Calculated properties

1. SrBa3S4 (R-3m): SevenNet-0 (machine-learned potential) Hill shear modulus 22.64 GPa, Young's modulus E in the Hill approximation 57.53 GPa, elastic stiffness constant C11 67.48 GPa, elastic stiffness constant C12 25.34 GPa, elastic stiffness constant C13 30.35 GPa, elastic stiffness constant C33 70.03 GPa